Relaxed structures from a DFT study of the reaction CoCp(CO)2 → Co(C5H5)(CO)* + CO* (dissociative adsorption) on bare Nb(110)

They can include metastable forms and reference structures, such as a clean host or a free molecule. Learned potentials proposed many of the starting structures, and made any amorphous part.

A slab (C7CoH5Nb64O2), relaxed in r2SCAN+rVV10 with the first 32 atoms held:
79
Lattice="11.4108 0 0 -3.8036 10.7582 0 0 0 25" pbc="T T F"
Nb 0.951 1.345 6
Nb 3.804 1.345 6
Nb 6.656 1.345 6
Nb 9.509 1.345 6
Nb 0 4.034 6
Nb 2.853 4.034 6
Nb 5.705 4.034 6
Nb 8.558 4.034 6
Nb -0.951 6.724 6
Nb 1.902 6.724 6
Nb 4.755 6.724 6
Nb 7.607 6.724 6
Nb -1.902 9.413 6
Nb 0.951 9.413 6
Nb 3.804 9.413 6
Nb 6.656 9.413 6
Nb 0 0 8.329
Nb 2.853 0 8.329
Nb 5.705 0 8.329
Nb 8.558 0 8.329
Nb -0.951 2.69 8.329
Nb 1.902 2.69 8.329
Nb 4.755 2.69 8.329
Nb 7.607 2.69 8.329
Nb -1.902 5.379 8.329
Nb 0.951 5.379 8.329
Nb 3.804 5.379 8.329
Nb 6.656 5.379 8.329
Nb -2.853 8.069 8.329
Nb 0 8.069 8.329
Nb 2.853 8.069 8.329
Nb 5.705 8.069 8.329
Nb 0.954 1.35 10.633
Nb 3.768 1.346 10.625
Nb -0.003 4.047 10.646
Nb -0.941 6.709 10.628
Nb 7.63 6.694 10.626
Nb -1.891 9.391 10.635
Nb 0.934 9.413 10.644
Nb 6.641 1.346 10.689
Nb 9.542 1.337 10.687
Nb 5.699 4.032 10.685
Nb 8.56 4.006 10.702
Nb 2.83 4.076 10.659
Nb 4.752 6.727 10.693
Nb 1.906 6.76 10.673
Nb 3.809 9.416 10.684
Nb 6.693 9.389 10.655
Nb 2.79 0.03 12.905
Nb 5.583 0.079 12.933
Nb -0.841 2.625 12.892
Nb 4.6 2.719 12.937
Nb 1.807 2.767 12.89
Nb -1.864 5.313 12.889
Nb 6.654 5.363 12.949
Nb 0.916 5.468 12.909
Nb -2.785 7.978 12.883
Nb 5.827 7.993 12.894
Nb -0.01 8.099 12.894
Nb 4.965 10.587 12.937
Nb -3.649 10.686 12.932
Nb 3.717 5.47 12.954
Nb 2.856 8.195 12.985
Nb 7.621 2.544 13.128
C 7.216 0.753 14.283
C 6.183 3.532 14.283
O 5.188 4.466 14.338
O 3.404 10.13 14.379
Co 6.077 1.876 15.233
H 3.393 2.313 16.121
H 0.556 10.547 16.137
C 4.889 0.677 16.448
C 4.38 2.01 16.437
C 6.224 0.726 16.942
C 5.405 2.869 16.926
H 5.342 3.943 16.996
H 3.088 10.641 17.025
C 6.544 2.078 17.246
H 7.49 2.443 17.614

A slab (C7CoH5Nb64O2), relaxed in r2SCAN+rVV10 with the first 32 atoms held:
79
Lattice="11.4108 0 0 -3.8036 10.7582 0 0 0 25" pbc="T T F"
Nb 0.951 1.345 6
Nb 3.804 1.345 6
Nb 6.656 1.345 6
Nb 9.509 1.345 6
Nb 0 4.034 6
Nb 2.853 4.034 6
Nb 5.705 4.034 6
Nb 8.558 4.034 6
Nb -0.951 6.724 6
Nb 1.902 6.724 6
Nb 4.755 6.724 6
Nb 7.607 6.724 6
Nb -1.902 9.413 6
Nb 0.951 9.413 6
Nb 3.804 9.413 6
Nb 6.656 9.413 6
Nb 0 0 8.329
Nb 2.853 0 8.329
Nb 5.705 0 8.329
Nb 8.558 0 8.329
Nb -0.951 2.69 8.329
Nb 1.902 2.69 8.329
Nb 4.755 2.69 8.329
Nb 7.607 2.69 8.329
Nb -1.902 5.379 8.329
Nb 0.951 5.379 8.329
Nb 3.804 5.379 8.329
Nb 6.656 5.379 8.329
Nb -2.853 8.069 8.329
Nb 0 8.069 8.329
Nb 2.853 8.069 8.329
Nb 5.705 8.069 8.329
Nb 9.512 1.333 10.646
Nb 5.741 4.033 10.624
Nb 8.555 4.03 10.633
Nb 4.771 6.724 10.643
Nb 7.596 6.746 10.635
Nb -1.925 9.443 10.625
Nb 6.647 9.429 10.627
Nb 3.81 1.347 10.685
Nb 6.679 1.303 10.659
Nb 0.949 1.374 10.702
Nb -0.034 4.042 10.687
Nb 2.867 4.034 10.689
Nb -0.988 6.749 10.655
Nb 1.897 6.722 10.683
Nb 0.953 9.41 10.693
Nb 3.8 9.378 10.672
Nb 2.854 0.015 12.949
Nb 11.372 0.067 12.888
Nb 7.701 2.612 12.89
Nb 4.909 2.658 12.937
Nb 10.35 2.755 12.892
Nb 3.925 5.301 12.929
Nb 6.718 5.349 12.905
Nb 9.353 5.452 12.932
Nb 0.741 5.551 12.938
Nb 5.715 8.04 12.895
Nb -0.122 8.145 12.894
Nb 8.488 8.159 12.883
Nb 4.79 10.67 12.91
Nb 2.851 7.944 12.984
Nb 1.988 10.667 12.954
Nb 1.887 2.836 13.128
O 4.319 0.912 14.339
C 3.325 1.847 14.282
C 2.295 4.629 14.283
O 2.302 6.011 14.376
Co 3.436 3.505 15.231
H 6.086 2.921 16.127
H 5.279 5.499 16.113
C 5.12 3.288 16.439
C 4.695 4.649 16.432
C 4.045 2.5 16.939
C 3.358 4.689 16.922
H 4.044 1.425 17.024
H 2.742 5.572 16.99
C 2.955 3.362 17.244
H 1.988 3.061 17.616

A slab (C7CoH5Nb64O2), relaxed in r2SCAN+rVV10 with the first 32 atoms held:
79
Lattice="11.4108 0 0 -3.8036 10.7582 0 0 0 25" pbc="T T F"
Nb 0.951 1.345 6
Nb 3.804 1.345 6
Nb 6.656 1.345 6
Nb 9.509 1.345 6
Nb 0 4.034 6
Nb 2.853 4.034 6
Nb 5.705 4.034 6
Nb 8.558 4.034 6
Nb -0.951 6.724 6
Nb 1.902 6.724 6
Nb 4.755 6.724 6
Nb 7.607 6.724 6
Nb -1.902 9.413 6
Nb 0.951 9.413 6
Nb 3.804 9.413 6
Nb 6.656 9.413 6
Nb 0 0 8.329
Nb 2.853 0 8.329
Nb 5.705 0 8.329
Nb 8.558 0 8.329
Nb -0.951 2.69 8.329
Nb 1.902 2.69 8.329
Nb 4.755 2.69 8.329
Nb 7.607 2.69 8.329
Nb -1.902 5.379 8.329
Nb 0.951 5.379 8.329
Nb 3.804 5.379 8.329
Nb 6.656 5.379 8.329
Nb -2.853 8.069 8.329
Nb 0 8.069 8.329
Nb 2.853 8.069 8.329
Nb 5.705 8.069 8.329
Nb 0.95 1.328 10.636
Nb 8.571 4.032 10.646
Nb 5.738 4.081 10.607
Nb 4.748 6.735 10.646
Nb 7.617 6.738 10.636
Nb 0.935 9.407 10.637
Nb 3.794 1.331 10.662
Nb 6.675 1.332 10.674
Nb 9.518 1.324 10.684
Nb -0.016 4.027 10.681
Nb 2.835 4.047 10.674
Nb -0.953 6.723 10.661
Nb 1.879 6.725 10.685
Nb -1.9 9.418 10.651
Nb 3.803 9.395 10.681
Nb 6.656 9.412 10.66
Nb -0.943 2.669 12.905
Nb 4.836 2.805 12.853
Nb 6.675 5.405 12.865
Nb 9.458 5.38 12.899
Nb 5.725 8.022 12.9
Nb -2.848 8.079 12.909
Nb -0.053 8.1 12.881
Nb 2.833 8.069 12.905
Nb -3.758 10.72 12.882
Nb 2.863 0.016 12.988
Nb 1.851 2.665 12.965
Nb 7.674 2.653 12.981
Nb 0.875 5.375 12.97
Nb 3.748 5.431 12.981
Nb 1.896 10.701 12.965
Nb 4.777 10.685 12.97
C 5.959 1.767 14.245
C 3.484 3.517 14.245
O 7.051 1.006 14.466
O 2.403 4.293 14.466
Co 4.132 1.809 15.061
H -1.299 10.263 15.689
C 3.086 0.331 16.085
H 1.575 1.968 16.275
H 1.332 10.217 16.281
C 4.469 0.295 16.429
C 2.586 1.621 16.426
C 4.815 1.56 17.003
C 3.659 2.375 17
H 5.799 1.849 17.34
H 3.599 3.399 17.334

A slab (C7CoH5Nb64O2), relaxed in r2SCAN+rVV10 with the first 32 atoms held:
79
Lattice="11.4108 0 0 -3.8036 10.7582 0 0 0 25" pbc="T T F"
Nb 0.951 1.345 6
Nb 3.804 1.345 6
Nb 6.656 1.345 6
Nb 9.509 1.345 6
Nb 0 4.034 6
Nb 2.853 4.034 6
Nb 5.705 4.034 6
Nb 8.558 4.034 6
Nb -0.951 6.724 6
Nb 1.902 6.724 6
Nb 4.754 6.724 6
Nb 7.607 6.724 6
Nb -1.902 9.413 6
Nb 0.951 9.413 6
Nb 3.804 9.413 6
Nb 6.656 9.413 6
Nb 0 0 8.329
Nb 2.853 0 8.329
Nb 5.705 0 8.329
Nb 8.558 0 8.329
Nb -0.951 2.69 8.329
Nb 1.902 2.69 8.329
Nb 4.754 2.69 8.329
Nb 7.607 2.69 8.329
Nb -1.902 5.379 8.329
Nb 0.951 5.379 8.329
Nb 3.804 5.379 8.329
Nb 6.656 5.379 8.329
Nb -2.853 8.069 8.329
Nb 0 8.069 8.329
Nb 2.853 8.069 8.329
Nb 5.705 8.069 8.329
Nb 3.794 1.321 10.62
Nb 5.725 4.051 10.62
Nb -0.96 6.73 10.639
Nb 7.61 6.727 10.646
Nb -1.904 9.41 10.646
Nb 6.659 9.412 10.644
Nb 0.942 1.349 10.676
Nb 6.676 1.331 10.683
Nb 9.518 1.336 10.677
Nb -0.005 4.037 10.658
Nb 8.573 4.041 10.657
Nb 2.825 4.054 10.696
Nb 1.898 6.728 10.658
Nb 4.748 6.731 10.677
Nb 0.95 9.397 10.657
Nb 3.815 9.408 10.677
Nb -0.892 2.69 12.917
Nb 1.819 2.748 12.949
Nb 4.758 2.687 12.875
Nb 0.854 5.448 12.915
Nb 3.721 5.438 12.949
Nb 9.503 5.392 12.91
Nb 2.872 8.014 12.917
Nb -2.848 8.065 12.866
Nb -0.015 8.07 12.91
Nb 5.713 8.106 12.902
Nb 7.575 10.74 12.901
Nb 2.912 0.008 12.962
Nb 7.718 2.663 12.963
Nb 6.669 5.321 12.962
Nb 1.964 10.663 12.963
Nb 4.864 10.681 12.975
C 4.472 1.044 14.246
C 6.212 3.504 14.246
O 3.281 1.74 14.33
O 5.159 4.395 14.33
Co 6.173 1.685 15.006
H 8.509 0.056 15.744
C 7.666 0.639 16.095
H 2.225 9.887 16.249
H 8.51 2.7 16.266
C 6.37 0.142 16.4
C 7.679 2.025 16.41
C 5.595 1.215 16.951
C 6.4 2.374 16.957
H 4.568 1.149 17.272
H 6.102 3.357 17.286

A slab (C7CoH5Nb64O2), relaxed in r2SCAN+rVV10 with the first 32 atoms held:
79
Lattice="11.4108 0 0 -3.8036 10.7582 0 0 0 25" pbc="T T F"
Nb 0.951 1.345 6
Nb 3.804 1.345 6
Nb 6.656 1.345 6
Nb 9.509 1.345 6
Nb 0 4.034 6
Nb 2.853 4.034 6
Nb 5.705 4.034 6
Nb 8.558 4.034 6
Nb -0.951 6.724 6
Nb 1.902 6.724 6
Nb 4.755 6.724 6
Nb 7.607 6.724 6
Nb -1.902 9.413 6
Nb 0.951 9.413 6
Nb 3.804 9.413 6
Nb 6.656 9.413 6
Nb 0 0 8.329
Nb 2.853 0 8.329
Nb 5.705 0 8.329
Nb 8.558 0 8.329
Nb -0.951 2.69 8.329
Nb 1.902 2.69 8.329
Nb 4.755 2.69 8.329
Nb 7.607 2.69 8.329
Nb -1.902 5.379 8.329
Nb 0.951 5.379 8.329
Nb 3.804 5.379 8.329
Nb 6.656 5.379 8.329
Nb -2.853 8.069 8.329
Nb 0 8.069 8.329
Nb 2.853 8.069 8.329
Nb 5.705 8.069 8.329
Nb 0.932 1.326 10.626
Nb 8.561 4.052 10.63
Nb -0.93 6.734 10.634
Nb 4.741 6.714 10.646
Nb 7.62 6.72 10.622
Nb -1.889 9.412 10.637
Nb 3.795 1.344 10.697
Nb 6.676 1.331 10.656
Nb 9.518 1.33 10.681
Nb -0.03 4.039 10.66
Nb 2.834 4.023 10.67
Nb 5.709 4.043 10.651
Nb 1.885 6.731 10.675
Nb 0.953 9.432 10.682
Nb 3.801 9.387 10.694
Nb 6.669 9.38 10.659
Nb 1.769 2.67 12.933
Nb 4.853 2.716 12.937
Nb 7.665 2.7 12.88
Nb 10.386 2.719 12.915
Nb 0.859 5.398 12.936
Nb 6.671 5.392 12.904
Nb 9.474 5.416 12.906
Nb 5.757 7.916 12.909
Nb -2.809 8.023 12.883
Nb -0.011 8.073 12.878
Nb 2.831 8.089 12.888
Nb -3.709 10.695 12.876
Nb 2.767 0.008 13.003
Nb 3.763 5.334 12.971
Nb 4.906 10.591 12.983
Nb 5.703 0 13.116
C 7.147 0.942 14.167
C 3.356 3.471 14.236
O 2.336 4.366 14.38
O 8.29 1.352 14.636
Co 3.567 1.724 14.867
H -1.41 9.972 15.658
H 1.273 10.231 15.866
C 2.924 0.105 15.978
C 4.348 0.239 16.093
C 2.327 1.295 16.493
H 1.269 1.501 16.547
C 4.621 1.521 16.649
H 5.601 1.934 16.833
C 3.375 2.162 16.9
H 3.249 3.161 17.289

A slab (C7CoH5Nb64O2), relaxed in r2SCAN+rVV10 with the first 32 atoms held:
79
Lattice="11.4108 0 0 -3.8036 10.7582 0 0 0 25" pbc="T T F"
Nb 0.951 1.345 6
Nb 3.804 1.345 6
Nb 6.656 1.345 6
Nb 9.509 1.345 6
Nb 0 4.034 6
Nb 2.853 4.034 6
Nb 5.705 4.034 6
Nb 8.558 4.034 6
Nb -0.951 6.724 6
Nb 1.902 6.724 6
Nb 4.755 6.724 6
Nb 7.607 6.724 6
Nb -1.902 9.413 6
Nb 0.951 9.413 6
Nb 3.804 9.413 6
Nb 6.656 9.413 6
Nb 0 0 8.329
Nb 2.853 0 8.329
Nb 5.705 0 8.329
Nb 8.558 0 8.329
Nb -0.951 2.69 8.329
Nb 1.902 2.69 8.329
Nb 4.755 2.69 8.329
Nb 7.607 2.69 8.329
Nb -1.902 5.379 8.329
Nb 0.951 5.379 8.329
Nb 3.804 5.379 8.329
Nb 6.656 5.379 8.329
Nb -2.853 8.069 8.329
Nb 0 8.069 8.329
Nb 2.853 8.069 8.329
Nb 5.705 8.069 8.329
Nb -0.001 4.008 10.649
Nb 5.721 4.043 10.635
Nb 8.574 4.011 10.649
Nb -0.965 6.724 10.628
Nb 7.636 6.73 10.638
Nb -1.918 9.431 10.622
Nb 0.924 9.401 10.624
Nb 9.492 1.32 10.671
Nb 0.952 1.352 10.681
Nb 3.808 1.359 10.672
Nb 6.669 1.354 10.682
Nb 2.83 4.047 10.718
Nb 1.876 6.724 10.653
Nb 4.761 6.724 10.684
Nb 3.82 9.402 10.67
Nb 6.649 9.414 10.657
Nb 10.462 2.654 12.881
Nb 6.756 5.319 12.864
Nb -1.875 5.354 12.904
Nb 0.796 5.422 12.927
Nb 2.814 8.043 12.881
Nb 5.753 8.048 12.933
Nb -2.81 8.086 12.867
Nb -0.075 8.084 12.896
Nb 1.91 10.59 12.876
Nb 7.529 10.747 12.906
Nb 2.876 0.044 12.959
Nb 7.637 2.633 13.012
Nb 1.852 2.734 12.97
Nb 3.619 5.553 12.98
Nb 4.795 10.695 13.012
Nb 4.786 2.802 13.107
C 5.192 4.473 14.162
C 4.509 0.936 14.252
O 3.347 1.62 14.456
O 5.258 5.714 14.564
Co 6.267 1.194 14.861
H 8.877 0.236 15.662
H 8.445 2.91 15.661
C 7.955 0.731 15.954
C 7.731 2.152 15.966
C 6.811 0.109 16.535
C 6.468 2.393 16.582
H 2.854 9.805 16.646
H 6.011 3.359 16.728
C 5.903 1.138 16.918
H 4.927 0.983 17.352

A slab (C7CoH5Nb64O2), relaxed in r2SCAN+rVV10 with the first 32 atoms held:
79
Lattice="11.4108 0 0 -3.8036 10.7582 0 0 0 25" pbc="T T F"
Nb 0.951 1.345 6
Nb 3.804 1.345 6
Nb 6.656 1.345 6
Nb 9.509 1.345 6
Nb 0 4.034 6
Nb 2.853 4.034 6
Nb 5.705 4.034 6
Nb 8.558 4.034 6
Nb -0.951 6.724 6
Nb 1.902 6.724 6
Nb 4.754 6.724 6
Nb 7.607 6.724 6
Nb -1.902 9.413 6
Nb 0.951 9.413 6
Nb 3.804 9.413 6
Nb 6.656 9.413 6
Nb 0 0 8.329
Nb 2.853 0 8.329
Nb 5.705 0 8.329
Nb 8.558 0 8.329
Nb -0.951 2.69 8.329
Nb 1.902 2.69 8.329
Nb 4.754 2.69 8.329
Nb 7.607 2.69 8.329
Nb -1.902 5.379 8.329
Nb 0.951 5.379 8.329
Nb 3.804 5.379 8.329
Nb 6.656 5.379 8.329
Nb -2.853 8.069 8.329
Nb 0 8.069 8.329
Nb 2.853 8.069 8.329
Nb 5.705 8.069 8.329
Nb -0.001 4.019 10.637
Nb 2.829 4.039 10.634
Nb -0.957 6.715 10.637
Nb -1.898 9.417 10.638
Nb 0.929 9.399 10.628
Nb 6.671 9.434 10.634
Nb 3.801 1.346 10.662
Nb 6.652 1.342 10.666
Nb 9.51 1.342 10.668
Nb 0.968 1.354 10.671
Nb 8.576 4.028 10.672
Nb 5.721 4.053 10.664
Nb 1.886 6.734 10.66
Nb 4.755 6.73 10.681
Nb 7.618 6.716 10.68
Nb 3.807 9.408 10.695
Nb 8.574 0.016 12.937
Nb -0.856 2.646 12.9
Nb 4.759 2.823 12.877
Nb -1.833 5.306 12.908
Nb 0.848 5.407 12.894
Nb 3.718 5.444 12.944
Nb -2.793 8.03 12.86
Nb 2.827 8.036 12.944
Nb -0.041 8.11 12.874
Nb 5.746 8.099 12.942
Nb 1.863 10.704 12.929
Nb 7.601 10.718 12.87
Nb 2.844 0.024 12.988
Nb 7.612 2.633 12.998
Nb 1.9 2.753 12.986
Nb 6.711 5.351 13.059
C 5.938 1.693 14.243
C 5.345 6.309 14.205
O 7.085 0.978 14.414
O 4.3 7.112 14.41
Co 4.178 1.416 14.833
H -1.835 10.487 15.579
H 1.606 2.413 15.696
C 2.704 0.458 15.906
C 2.513 1.882 15.968
C 3.969 0.157 16.496
C 3.672 2.448 16.569
H 0.597 9.932 16.599
H 3.853 3.5 16.728
C 4.562 1.384 16.89
H 5.545 1.497 17.321
